Computed values

* MnCo4Ni3 [P-4m2]: PET-OMat-S (machine-learned potential) ΔH_f 0.00 eV per atom
* TlInN2 [P3m1], +1% biaxial strain in the (10-10) plane: PBE0 calculated E_g (direct) 0.848 eV